r2SCAN+rVV10 gives the intermediate structure of antiparallel bilayer PtS₂ halfway between its AbC-AcB and AbC-BaC states (sites lettered from the bottom, anions in capitals, in an applied vertical field D/ε0, positive upward, atoms held fixed) (remark: not checked against measurements) a stacking energy ΔE_stack relative to the AbC AcB registry (applied out-of-plane field -2 V/nm) of 21.20 meV per unit cell, a stacking energy ΔE_stack relative to the AbC AcB registry (applied out-of-plane field -1 V/nm) of 21.80 meV per unit cell, a stacking energy ΔE_stack relative to the AbC AcB registry (applied out-of-plane field -0.4 V/nm) of 22.16 meV per unit cell, a stacking energy ΔE_stack relative to the AbC AcB registry (applied out-of-plane field 0 V/nm) of 22.39 meV per unit cell, a stacking energy ΔE_stack relative to the AbC AcB registry (applied out-of-plane field 0.4 V/nm) of 22.61 meV per unit cell and a stacking energy ΔE_stack relative to the AbC AcB registry (applied out-of-plane field 1 V/nm) of 22.94 meV per unit cell.